ordered MgTe₀.₅S₀.₅ (space group P4/mmm, no. 123) was studied in PET-OMAD-S (machine-learned potential), where its mixing energy relative to MgTe and MgS in the Fm3̄m structure equals 136.2 meV/atom.